Simulation summary

wurtzite ZnO [P63mc], Re on Zn's site, charge +2, spin 3/2, about Cs symmetry, nucleus: Re with 5 O at 1.92 to 2.09 Å, part of the defect and with the most spin by PBEsol on HSE06 geometries (remark: transition-metal guests' couplings missed their lab check; another electronic state than HSE06's; the orbital term is left out, and may be large) → anisotropic ¹⁸⁷Re hyperfine constant b (A∥ = a + 2b) -15.5 MHz